{"compound": "trigonal strontium iron oxide (SrFe₂O₆)", "space_group": "P3̄1m", "method": "DFT (r2SCAN)", "bulk modulus B [GPa]": 115}
{"compound": "hexagonal zirconium titanium silicide (Zr₃Ti₂Si₃)", "space_group": "P6₃/mcm", "method": "DFT (PBEsol)", "mean E_vac for a set of vacancies [eV]": 3.06}
{"compound": "orthorhombic barium nickel nitride (Ba₂Ni₃N₂)", "space_group": "Aea2", "system": "(1 3 0)-oriented surface", "method": "DFT (r2SCAN)", "surface energy [J/m²]": 0.79}
{"compound": "triclinic hafnium nitride (Hf₇N₈)", "space_group": "P1̄", "method": "DFT (r2SCAN)", "elongation of the Wulff shape": 1.01, "Wulff shape flatness": 1.05, "fraction of the Wulff shape covered by the predominant {hkl} family [%]": 30.8, "weighted surface energy of the Wulff shape [J/m²]": 1.63, "5 nm particle formation energy [eV/atom]": -1.728, "degree of sphericity of the equilibrium crystal habit": 0.83}